| crystal | space group | system | functional | remark | result |
|---|---|---|---|---|---|
| Zr₆Pb₂O | P4/mnc | neutral oxygen self-interstitial (Oᵢ), 36-atom simulation cell, with respect to the elemental phases | LDA | doubtful: it includes the strain energy of another functional's geometry | formation energy -3.99 eV |
| RbScHgBr6 | P312 | neutral H interstitial, 27-atom cell | HSE06+SOC | doubtful: the cells may be in different spin or electronic states, so their differences needn't come from the stated change | calculated widest gap near the Fermi level 1.857 eV |
| Y₆P₅As | C2/m | neutral phosphorus monovacancy (V_{P}) (site 1 of 3), simulation box of 36 atoms | r2SCAN | - | mean outward shift of the defect site's first shell of neighbours 0.068 Å; largest shift of a host atom 0.079 Å |
| TaRu₂Ge | I4/mmm | - | PBEsol | - | lowest optical phonon at the zone centre (negative if imaginary) 118.3 cm⁻¹ |
| Mg₈N₄HF₃ | R3̄m | - | PBEsol | doubtful: the cell and its end members may not have kept one structure | energy of mixing from Mg2NF and Mg2NH in the Fd-3m structure 2.671 meV/atom |
| Tl₅Te₃ | I4/mcm | neutral thallium monovacancy (V_{Tl}) (6-fold site), Tl-rich limit, 32-atom supercell | LDA | doubtful: it includes the strain energy of another functional's geometry | formation energy 1.49 eV |
| Li₂InGaSe₄ | I4̄ | silicon substitutional on gallium (Si_{Ga}), 1 in every 5 substituted | r2SCAN | - | calculated widest gap near the Fermi level 2.315 eV; calculated gap between filled and empty levels 0.000 eV |
| Ga₄As₃Sb | I4̄2m | neutral gallium monovacancy (V_{Ga}), 40-atom simulation cell, with respect to the elemental phases | MACE-MPA-0 (machine-learned potential) | - | formation energy 1.58 eV |
| Ca₅VO₆ | C2/m | neutral calcium monovacancy (v_{Ca}) (site 2 of 3), simulation box of 36 atoms | r2SCAN+D3(BJ) | not the ground state | net spin moment of the cell 7 μB; largest spin moment on one atom 2.408 μB |
| NiFe₂Se₄ | C2/m | (110) slab, 9.9 Å thick layer | r2SCAN+rVV10 | doubtful | magnetic moment 0.78 μB per atom |
| Ga₅N₂PAs₂ | Cm | neutral nitrogen monovacancy (V_{N}) (site 1 of 2), 30-atom simulation cell, with respect to the elemental phases | BLYP | doubtful: it includes the strain energy of another functional's geometry | formation energy 0.66 eV |
| Al₁₂GeP₇As₂Sb₂ | P1 | small pair separation | r2SCAN | - | shortest distance between the two Ge atoms 3.247 Å |
| Sr₅Al₅Sn | P6̄m2 | neutral aluminum monovacancy (V_{Al}) (6-fold site), simulation box of 44 atoms | LDA | - | density of states within about 0.4 eV of the Fermi level 0.409 states/eV per atom |
| MgIr₄ | I4/m | (110) slab, 17.2 Å thick layer | r2SCAN+rVV10 | - | density of states within about 0.2 eV of the Fermi level 0.714 states/eV per atom |
| La2AgF8 | C2/m | (010) surface, 16.9 Å film | HISS | - | calculated band gap 0.00 eV |
| Zr4TiZn | P4/mmm | - | PBEsol | without LO-TO splitting | highest zone-center phonon 226 cm⁻¹ |
| Ni5Pt3Sn8 | C2/m | - | WC | - | density of states within about 0.4 eV of the Fermi level 0.429 states/eV per atom |
| Sn₅Te₆ | C2/m | (110) slab, 6.2 Å thick layer | r2SCAN+D3(BJ)-ATM | - | density of states within about 0.2 eV of the Fermi level 0.445 states/eV per atom |
| MgI₂ | P3m1 | 2D form, 4L | evGW0@r2SCAN | - | calculated smallest direct gap 6.258 eV |
| Rb₂ZnGe | Cmcm | neutral germanium monovacancy (V_{Ge}), 32-atom simulation cell, with respect to the elemental phases | WC | doubtful: it includes the strain energy of another functional's geometry | formation energy 2.42 eV |
| Ag₁₁AuSn₄ | Pm | small pair separation | SevenNet-0 (machine-learned potential) | - | interaction energy of the pair (negative for attraction) 0.012 eV |
| stannite Cu2HgSiTe4 | I-42m | Nb substituting for Hg, 1 in 5 | PBEsol | doubtful: a missing or small moment may come from starting with too little spin, or none | net spin moment of the cell 0.500 μB; largest spin moment on one atom 0.384 μB |
| NbWS₂Se₂ | Cm | arsenic substitutional on sulfur (As_{S}) (site 3 of 4), 1 in every 8 substituted | HSE06+D3(BJ) | doubtful: the cell isn't fully relaxed | density of states within about 0.4 eV of the Fermi level 0.294 states/eV per atom |
| MnCo₂Sn | P4/mmm | neutral cobalt on the tin site (Co_{Sn}), simulation box of 32 atoms | r2SCAN | - | density of states within about 0.4 eV of the Fermi level 0.735 states/eV per atom; spin polarisation near the Fermi level -19.91 %; net spin moment of the cell 46.06 μB; largest spin moment on one atom 3.544 μB |